Computed values

## monoclinic hafnia (P21/c, no. 14), Cu interstitial migration, path: the lowest for long-range travel, charge +2
HSE06 results
remark: a rival form or path lies close; not checked against measurements
activation volume for migration (positive when the barrier increases with pressure): 6.2 Å^3

## diamond cubic silicon (Fd-3m, no. 227), Pt interstitial migration, path: the lowest for long-range travel, charge 0
HSE06 results
remark: an unconfirmed saddle; the same calculation in r2SCAN missed its lab check
activation volume for migration (positive when the barrier increases with pressure): -5.0 Å^3
dE_m/dε for in-plane biaxial strain, (001) plane (ε > 0 in tension, min. over orientations): 33 meV/%
highest slope of migration energy vs. tensile biaxial strain in the (001) plane among hop orientations: 49 meV/%
lower limit over orientations of the slope of hopping barrier versus tensile strain, uniaxial loading along [110]: 4 meV/%
highest change in migration barrier per unit tensile strain over all orientations, uniaxial stress along [110]: 42 meV/%

## θ-Al2O3 (C2/m), Na migration by the interstitial mechanism, path: the lowest for long-range travel along one line, charge +1
PBEsol results
remark: a rival form or path lies close; not checked against measurements
activation volume for migration (positive when the barrier increases with pressure): 1.0 Å^3
∂E_m/∂ε_biax in the (001) plane, tensile strain positive: 3 meV/%
strain derivative of the migration barrier for uniaxial stress along [100] (tensile strain positive): 28 meV/%

## wurtzite gallium nitride, Pd interstitial migration, path: the lowest for long-range travel within one plane, charge +2
r2SCAN results
remark: a change of spin could lower the barrier; a rival form or path lies close; not checked against measurements
activation volume for migration (positive when the barrier increases with pressure): 3.3 Å^3

## wurtzite ZnO (P63mc), Sn migration by the interstitial mechanism, path: the lowest for long-range travel within one plane, charge +2
HSE06 results
remark: a rival form or path lies close; not checked against measurements
activation volume for migration (positive when the barrier increases with pressure): -2.6 Å^3
∂E_m/∂ε_biax in the (001) plane, tensile strain positive: 47 meV/%
lower limit over orientations of the slope of hopping barrier versus tensile strain, uniaxial loading along [100]: -3 meV/%
highest change in migration barrier per unit tensile strain over all orientations, uniaxial stress along [100]: 46 meV/%

## wurtzite AlN (P63mc), Ga migration by the interstitial mechanism, path: the lowest for long-range travel within one plane, charge +1
r2SCAN results
remark: a rival form or path lies close; not checked against measurements
activation volume for migration (positive when the barrier increases with pressure): 1.7 Å^3
∂E_m/∂ε_biax in the (001) plane, tensile strain positive: 15 meV/%
lower limit over orientations of the slope of hopping barrier versus tensile strain, uniaxial loading along [100]: -7 meV/%
highest change in migration barrier per unit tensile strain over all orientations, uniaxial stress along [100]: 29 meV/%

## zinc-blende SiGe (F-43m), S migration by the interstitial mechanism, an ordered alloy, path: the lowest for long-range travel, charge 0
PBEsol results
remark: a rival form or path lies close; not checked against measurements
activation volume for migration (positive when the barrier increases with pressure): 0.0 Å^3
dE_m/dε for in-plane biaxial strain, (001) plane (ε > 0 in tension, min. over orientations): -88 meV/%
highest slope of migration energy vs. tensile biaxial strain in the (001) plane among hop orientations: 176 meV/%
lower limit over orientations of the slope of hopping barrier versus tensile strain, uniaxial loading along [110]: -49 meV/%
highest change in migration barrier per unit tensile strain over all orientations, uniaxial stress along [110]: 115 meV/%

## fcc copper, migration of the Cu vacancy, path: a nearest-neighbour hop
PBEsol results
remark: this method missed its lab check
activation volume for migration (positive when the barrier increases with pressure): 1.6 Å^3
dE_m/dε for in-plane biaxial strain, (111) plane (ε > 0 in tension, min. over orientations): -25 meV/%
highest slope of migration energy vs. tensile biaxial strain in the (111) plane among hop orientations: -17 meV/%
lower limit over orientations of the slope of hopping barrier versus tensile strain, uniaxial loading along [100]: -60 meV/%
highest change in migration barrier per unit tensile strain over all orientations, uniaxial stress along [100]: 26 meV/%